DFT results

Crystal	Space group	System	Method	Result
In₄NPAs₂	R3m, rhombohedral	-	PBE+D3	density of states within about 0.2 eV of the Fermi level 0.087 states/eV per atom
GaAlAs2	P3m1	-	HSE06@PBE	theoretical band gap 1.64 eV
CaPbSn₂Se₆	P4/mmm, tetragonal	-	DFT-PBE	density of states within about 0.2 eV of the Fermi level 0.435 states/eV per atom
PbSe (lead monoselenide)	-	freestanding sheet	HSE06@PBE	ionization potential 4.59 eV
Si5C4Ge	Cm	-0.5% uniaxial strain along [100]	PBE+D3	density of states within about 0.2 eV of the Fermi level 0.103 states/eV per atom
ordered Zr₀.₂₅Ti₀.₇₅Si₂	Pmm2, orthorhombic	-	DFT-PBEsol	energy of formation -0.69 eV per atom
WMo₃SSe₇	P3m1, trigonal	-	LDA (VWN)	theoretical band gap 0.69 eV
Gd₂Mo₄Si₅	Ibam, orthorhombic	-	PBE+U	energy of formation -0.51 eV per atom